Calculations on one impact of a neutral 6.8 eV Xe atom on bare Pt(111) (incident at 30° from the normal, on a line that passes 0.53 Å from Pt at the top and 0.58 Å from Pt 2.3 Å below the top, slab at 0 K) with r²SCAN molecular dynamics (remark: one trajectory, not a mean) yield a maximum Xe penetration depth (measured from the highest target atom, negative above it) of -1.72 Å, a projectile–Pt distance of closest approach of 2.09 Å and a max. recoil energy (target Pt atoms) of 2.98 eV.